Calculations on SrMg$_2$Si$_2$O$_7$ [Cmcm] with HSE06 yield a calculated electronic band gap of 6.02 eV.